Calculated properties

[r²SCAN+D3(BJ)] Au1 K3 Se2 (space group R3̄c, #167), neutral antisite selenium on the gold sublattice, calculated in a cell of 24 atoms: net μ_spin per cell = 1 Bohr magnetons, maximum site-projected spin moment = 0.258 Bohr magnetons
[DFT-PBEsol] Cl2 I1 K1 (space group C2/c, #15), neutral potassium self-interstitial, calculated in a cell of 32 atoms: net μ_spin per cell = 1 Bohr magnetons, maximum site-projected spin moment = 0.212 Bohr magnetons